DFT results

GGA-PBEsol run on intermetallic MgAg3, slab cut parallel to the (100) plane, approximately 8 Å thick (remark: doubtful) finished: density of states within about 0.2 eV of the Fermi energy = 0.321 states/eV per atom
r2SCAN meta-GGA run on tetragonal SnSiGe2 (I-42d), (110) face, 4.2 Å film with H-terminated surfaces finished: valence band maximum below the vacuum level = 5.08 eV